Calculated properties

When the H-N interstitial pair in cubic copper in Fm-3m (108-site supercell, pair separation 3.57 Å, 1 common host neighbor, H coordinated by 6 Cu and N by 6 Cu) is calculated with RPBE on rescaled r²SCAN geometries (remark: not checked against measurements), the binding energy (positive if they attract) is -0.009 eV.